Simulation summary

Compound  Space group  System  Functional  Remark  Formation energy relative to that of F's most stable site (extreme Al-rich limit, where a native defect costs no energy) [eV]  Formation energy relative to that of F's most stable site (extreme Nb-rich limit, where a native defect costs no energy) [eV]  Formation energy relative to that of F's most stable site (chemical potentials midway between their two extremes) [eV]
Al3Nb  I4/mmm, #139  off-center substitutional F at the Nb site, D0₂₂ phase  RPBE  not checked against measurements  0.00  0.57  0.00